- chalcopyrite copper indium diselenide in I-42d, substitutional Te on the In site (TeIn), 1 out of 8: HSE06 (remark: doubtful: it includes the strain energy of another functional's geometry) energy of substitution 3.37 eV
- orthorhombic barium orthosilicate in Pnma, substitutional Ga on the Si site (GaSi), 1 out of 4: r2SCAN+D4 (remark: doubtful: it includes the strain energy of another functional's geometry) energy of substitution 6.41 eV